DFT-PBEsol predicts that CaNi3Al2 (P6/mmm) has a C$_{33}$ of 247.3 GPa, a C$_{44}$ of 74.66 GPa, a free-carrier plasma energy averaged over all directions of 4.847 eV, an in-plane Drude plasma frequency of 2.627 eV, a bare c-axis plasma frequency ω$_p$,c of 7.528 eV and a directionally averaged resistivity–mean free path product of 14.48 10⁻¹⁶ Ω m².
HISS predicts that hexagonal ordered Mg$_{0.5}$Zn$_{1.5}$Ni (P6/mmm) has a C$_{33}$ of 219.8 GPa, a C$_{44}$ of 49.25 GPa, a VRH Poisson's ratio of 0.309, a polycrystalline longitudinal sound velocity of 5.057 km s⁻¹, a transverse acoustic velocity v$_T$ in polycrystalline form of 2.661 km s⁻¹ and a Debye temperature from elastic wave velocities of 364.6 K.
DFT-HSE06 predicts that tetragonal Mo$_5$W$_2$Ta (I4/mmm) has a C$_{33}$ of 518.9 GPa, a C$_{44}$ of 109.3 GPa, a VRH Poisson's ratio of 0.300, a polycrystalline longitudinal sound velocity of 5.848 km s⁻¹, a transverse acoustic velocity v$_T$ in polycrystalline form of 3.124 km s⁻¹ and a Debye temperature from elastic wave velocities of 414.1 K.
SOGGA gives tetragonal Al$_2$TeSe$_4$ (I4/m) a C$_{33}$ of 94.69 GPa, a C$_{44}$ of 21.70 GPa, a VRH Poisson's ratio of 0.159, a polycrystalline longitudinal sound velocity of 3.519 km s⁻¹, a transverse acoustic velocity v$_T$ in polycrystalline form of 2.240 km s⁻¹ and a Debye temperature from elastic wave velocities of 253.2 K.
DFT-HSE06 predicts that tetragonal NbCsRb$_2$O$_4$ (I-42m) has a C$_{33}$ of 25.69 GPa, a C$_{44}$ of 13.19 GPa, a VRH Poisson's ratio of 0.369, a polycrystalline longitudinal sound velocity of 3.154 km s⁻¹, a transverse acoustic velocity v$_T$ in polycrystalline form of 1.437 km s⁻¹ and a Debye temperature from elastic wave velocities of 164.3 K.
DFT-PBEsol gives tetragonal NiCuSrP$_2$ (I-4m2) a C$_{33}$ of 169.2 GPa, a C$_{44}$ of 94.61 GPa, a free-carrier plasma energy averaged over all directions of 4.132 eV, an in-plane Drude plasma frequency of 4.165 eV, a bare c-axis plasma frequency ω$_p$,c of 4.066 eV and a directionally averaged resistivity–mean free path product of 17.19 10⁻¹⁶ Ω m².
DFT-PBEsol gives trigonal WTa$_2$SiC$_4$ (P3m1) a C$_{33}$ of 403.6 GPa, a C$_{44}$ of 48.32 GPa, a VRH Poisson's ratio of 0.370, a polycrystalline longitudinal sound velocity of 5.543 km s⁻¹, a transverse acoustic velocity v$_T$ in polycrystalline form of 2.515 km s⁻¹ and a Debye temperature from elastic wave velocities of 362.0 K.
DFT-PBEsol predicts that hexagonal AlAuTa (P6$_3$/mmc) has a C$_{33}$ of 276.4 GPa, a C$_{44}$ of 82.57 GPa, a VRH Poisson's ratio of 0.317, a polycrystalline longitudinal sound velocity of 4.565 km s⁻¹, a transverse acoustic velocity v$_T$ in polycrystalline form of 2.365 km s⁻¹ and a Debye temperature from elastic wave velocities of 310.7 K.